Q: What does HSE06 on r2SCAN geometries give for an O atom (bonded to 2 Ga and 1 Zn; 3.22 Å from the defect) at an O vacancy (charge 0; the missing O was bonded to 1 In, 1 Ga and 1 Zn; nearest metals Zn at 1.5 Å, Ga at 1.7 Å, In at 2.5 Å, In at 3.1 Å and Ga at 3.4 Å) in amorphous In-Ga-Zn oxide (In:Ga:Zn = 3:2:1) (remark: such values missed their lab check; a learned potential made the glass)?
A: The quadrupole coupling C_Q of ¹⁷O is 4.38 MHz.

Q: What does HSE06-D3(BJ)//r2SCAN+rVV10 give for the reaction B-O-H* + AlMe3 → B-O-AlMe2* + CH4 (next cycle's ligand exchange; following O-H* + BCl3 → O-BCl2* + HCl and then O-BCl2* + H2O → O-BCl(OH)* + HCl and then O-BCl(OH)* + H2O → O-B(OH)2* + HCl; the grafted B is bonded to one O of the surface) on OH-terminated α-cristobalite SiO₂(101) with 4.9 OH nm⁻² as single silanols (slab area 1.63 nm² per cell) (remark: r2SCAN+rVV10 missed its lab check on barriers)?
A: The activation barrier (from the adsorbed state) is 0.71 eV and the transition-state energy (relative to the separated reactants) is -0.40 eV.